First-principles data

- Cd₂Zn₂S₃Se (space group P3m1, No. 156), uniaxially strained by +1.2% along [11̄00]: GGA-PBEsol average strain perpendicular to the loading direction -0.383 %